Task: estimate the GGA-PBEsol result for the (100) surface of ZrCoSi (Pnma) (16.0 Å film).
Answer: surface energy 2.56 J/m²

Task: estimate the rMS-RPBEl result for the (001) surface of Ni4Au2Si7 (C2/m) (22.4 Å film) (remark: doubtful: it includes the strain energy of another functional's geometry).
Answer: surface energy 1.86 J/m²

Q: What does vdW-DF-cx give for the (100) facet of SrSeO₃ (strontium selenite) (Pnma) (d_slab = 18.7 Å) (remark: doubtful: it includes the strain energy of another functional's geometry)?
A: The surface energy is 0.50 J/m².

Q: What does PET-OMat-S (machine-learned potential) give for the (101) facet of BiN₂U₂ (I4/mmm) (d_slab = 11.0 Å)?
A: The surface energy is 1.09 J/m².